W_In + H near the interface of amorphous Al$_2$O$_3$ on amorphous In$_3$GaZn$_2$O$_8$ (0.3 Å into the amorphous In3GaZn2O8 from interface 1) was studied in HSE06 hybrid DFT (remark: one site in one model; this method missed its lab check), where its 183W isotropic hyperfine interaction at the main spin-bearing atom, charge state +3 equals -156.3 MHz.